Calculated properties

substitutional N at a top-layer Al site of the Al/Ni-terminated NiAl(110) surface, optimized geometry has N off its nominal site by BEEF-vdW on rescaled rev-vdW-DF2 geometries (remark: the same calculation in rev-vdW-DF2 missed its lab check on pure metals) => ΔE_sub (N from NH₃(g) − 3/2 H₂(g), Al to Al(s)) 2.87 eV, segregation energy E_seg with respect to the same type of site at a depth of 4.2 Å (negative if this site is favoured) -1.57 eV
Ta_Si in NbSi₂(10-12) (Si termination, depth 4.1 Å) by r2SCAN+rVV10 on rescaled rev-vdW-DF2 geometries (remark: the same calculation in rev-vdW-DF2 missed its lab check on pure metals) => reaction energy ΔE for host + Ta(s) → Ta-substituted host + Si(s) 1.83 eV